Calculated properties

| formula | symmetry | system | functional | remark | result | measured |
|---|---|---|---|---|---|---|
| hafnium(IV) oxide | - | O-vacancy-assisted migration of O-site N, polar orthorhombic, 1+ charge state | HSE06 | this method missed its lab check | [0 0 1] migration barrier 1.30 eV | - |
| Ba₂MgB₂O₆ | No. 166 | Mg-on-Ba antisite (Mg_Ba) | r2SCAN with HSE06 band edges | - | full width at half maximum of the emission band at 300 K for hole capture at charge -1 0.70 eV | - |
| TlNO3-III | Pnma | (100) surface, ending in 2 O over N | r²SCAN | - | theoretical forbidden gap width at the crystal surface 3.13 eV | - |
| red copper oxide(010) slab | No. 63 | outermost layer Cu, subsurface O, from the bulk band edges | r²SCAN | - | EA 3.8 eV | Cu2O (cuprite, Pn-3m): electron affinity 3.1 eV (300 K, approximate value) |
| AlNbRu₂(111) slab | No. 225 | outermost layer half a plane of Ru, subsurface Al | r²SCAN | - | workfunction 4.6 eV | - |
| diamond cubic Si | Fd-3m | Bi on Si's site next to Zn on Si's site | HSE06 | - | (0/-) defect level above the top of the valence band 0.29 eV; (0/-) defect level below the bottom of the conduction band 0.86 eV | - |
| α-lanthanum metaborate | - | Ge substitutional on B (Ge_B), site 8f at 0.23 0.43 0.08 | HSE06 | - | (+/-) defect level above the top of the valence band 3.54 eV; (+/-) defect level below the bottom of the conduction band 3.85 eV; (-/3-) defect level above the top of the valence band 6.21 eV; (-/3-) defect level below the bottom of the conduction band 1.18 eV | - |
| tetragonal scheelite bismuth vanadium tetraoxide | - | Cl substitutional on O (Cl_O), in the growth that favours it most | r2SCAN with HSE06 band edges | - | ΔEf(q = +1) with the Fermi energy at the VBM -0.57 eV; ΔEf(q = 0) with the Fermi energy at the VBM 1.66 eV | - |
| Mg2ZnO3 | Cmc21 | Li on Zn's site, in the growth that favours it most | r2SCAN with HSE06 band edges | further charges may be stable | ΔEf(q = 0) with the Fermi energy at the VBM 1.55 eV; ΔEf(q = -1) with the Fermi energy at the VBM 3.05 eV | - |
| CuLaS₂ | No. 14 | Mg substitutional on La (Mg_La) | r2SCAN with HSE06 band edges | - | (+/-) defect level above the top of the valence band 0.24 eV; (+/-) defect level below the bottom of the conduction band 1.96 eV | - |
| Ru₀.₅Ni₀.₅Al | No. 221 | randomly substituted solid solution | r²SCAN | - | energy of mixing -47.9 meV/atom; mixing enthalpy interaction parameter -0.383 eV per shared site; theoretical density 7.08 g/cm^3; relative volume deviation from Vegard's law 0.4 % | - |
| molybdic anhydride-II | No. 11 | Nb substitutional on Mo (Nb_Mo) | r2SCAN+rVV10 with HSE06 band edges | - | emission linewidth at 300 K for electron capture by the 0 charge state 0.72 eV | - |
| AgBaAs | No. 194 | native Ba interstitial (Baᵢ) | r2SCAN+rVV10 with HSE06 band edges | - | number of unpaired electrons (q = +2) 0.00; number of unpaired electrons (q = +1) 1 | - |
| Sr₂V₀.₂₅Sn₀.₇₅O₄ | No. 139 | randomly substituted solid solution | HSE06 | - | theoretical energy gap 3.0 eV | - |
| sillenite-type Bi₁₂GeO₂₀ | - | Ge-site vacancy (V_Ge), in the growth that favours it most | r2SCAN with HSE06 band edges | - | ΔEf(q = +3) with the Fermi energy at the VBM -0.07 eV; ΔEf(q = +1) with the Fermi energy at the VBM 2.22 eV; ΔEf(q = 0) with the Fermi energy at the VBM 3.59 eV; ΔEf(q = -1) with the Fermi energy at the VBM 4.95 eV; ΔEf(q = -2) with the Fermi energy at the VBM 6.88 eV; ΔEf(q = -4) with the Fermi energy at the VBM 8.99 eV | - |
| KNa₂O₂H | No. 107 | K-site vacancy (V_K), in the growth that favours it most | r2SCAN with HSE06 band edges | further charges may be stable | E_form (EF at midgap) 0.30 eV | - |
| InAg₂LaF₈(101) slab | No. 10 | outermost layer F, subsurface F and 2 F, from the bulk band edges | HSE06 | - | EA 4.5 eV | - |
| Zn₃P₂S₈ | No. 118 | S-on-Zn antisite (S_Zn), site 4h at 0 0.5 0.02 | r2SCAN with HSE06 band edges | further charges may be stable | (0/-) defect level above the top of the valence band 1.52 eV; (0/-) defect level below the bottom of the conduction band 1.94 eV; (-/2-) defect level above the top of the valence band 1.93 eV; (-/2-) defect level below the bottom of the conduction band 1.52 eV | - |
| yttrium orthoscandate | No. 73 | native Sc interstitial (Scᵢ) | r2SCAN with HSE06 band edges | - | full width at half maximum of the emission band at 300 K for hole capture at charge +2 0.58 eV | - |
| InCuGeSe₄(100) slab | No. 82 | outermost layer half a plane of Se, subsurface half a plane of Se and CuInGe, from the bulk band edges | HSE06 | - | ionisation energy 6.4 eV | - |
| AlGa₇Sb₈ | No. 216 | vanadium substitutional on Ga, site 24g at 0.0 0.25 0.25 | r2SCAN+rVV10 with HSE06 band edges | further charges may be stable | number of unpaired electrons (q = 0) 2; number of unpaired electrons (q = -1) 3 | - |
| AlFe₂(101̄0) slab | No. 164 | outermost layer half a plane of Al, subsurface Fe | r²SCAN | - | specific surface energy 2.5 J/m^2 | - |
| aluminium trichloride(110) slab | No. 12 | outermost layer Cl, subsurface Al | r2SCAN+rVV10 | - | specific surface energy 0.3 J/m^2 | - |
| C9H10N4S2 | P-1 | self-trapped hole | r2SCAN+rVV10 | - | EST 0.22 eV; level position above the VBM 0.64 eV; structural distortion energy ΔE_dist 0.42 eV | - |